formula	space group	system	method	surface formation energy [J/m^2]
monoclinic ThPaSe₄	P2/m	(001) surface plane	r²SCAN+D4	0.11